Computed values

orthorhombic Zr3Mo (space group Cmmm, no. 65) | r2SCAN+D3(BJ)-ATM | density of states within about 0.2 eV of the Fermi level: 1.159 states/eV per atom
rhombohedral BaAu2Ni (space group R-3m, no. 166) | r2SCAN | density of states within about 0.2 eV of the Fermi level: 0.650 states/eV per atom | mean Fermi velocity: 4.182 10⁵ m/s | Drude plasma energy (mean over directions): 4.438 eV | Drude plasma energy (in the basal plane): 5.248 eV | Drude plasma energy (along c): 1.999 eV | resistivity times mean free path, ρλ (mean over directions): 14.29 10⁻¹⁶ Ω m²
β-molybdenum diboride, pressurized to 2.5 GPa | PBEsol | density of states within about 0.2 eV of the Fermi level: 0.306 states/eV per atom
L12 TiRh3, uniaxially strained by -1.5% along [111] | BLYP | density of states within about 0.2 eV of the Fermi level: 1.006 states/eV per atom | mean Fermi velocity: 3.828 10⁵ m/s | energy relative to the unstrained cell: 3.627 meV/atom | uniaxial stress, positive in tension: -5.231 GPa
cubic TiPtZnIn (space group F-43m, no. 216) | SCAN | density of states within about 0.2 eV of the Fermi level: 0.497 states/eV per atom | mean Fermi velocity: 3.887 10⁵ m/s
CrRh4 (space group I4/m) | r2SCAN | density of states within about 0.2 eV of the Fermi level: 0.950 states/eV per atom | spin polarisation near the Fermi level: 24.54 % | largest spin moment on one atom: 2.852 μB
tetragonal HfPtPdAu (space group I-4m2, no. 119) | r2SCAN | density of states within about 0.2 eV of the Fermi level: 0.277 states/eV per atom | mean Fermi velocity: 6.890 10⁵ m/s
monoclinic NbNiPt (space group C2/c, no. 15) | r2SCAN | density of states within about 0.2 eV of the Fermi level: 0.680 states/eV per atom
rock-salt HfC (space group Fm-3m) | GW (G₀W₀@PBE) | density of states within about 0.2 eV of the Fermi level: 0.125 states/eV per atom
cubic Nb3Bi (space group Pm-3n, no. 223) | LDA | density of states within about 0.2 eV of the Fermi level: 0.459 states/eV per atom
tetragonal Pd5Pt (space group P4/mmm, no. 123) | HSE06 | density of states within about 0.2 eV of the Fermi level: 1.177 states/eV per atom | shear modulus (Hill average): 42.94 GPa | Young's modulus (Hill average): 119.8 GPa | elastic constant C11: 244.5 GPa | elastic constant C12: 146.2 GPa | elastic constant C13: 177.1 GPa
BaCaCdAg (space group Amm2) | WC | density of states within about 0.2 eV of the Fermi level: 0.783 states/eV per atom | mean Fermi velocity: 3.975 10⁵ m/s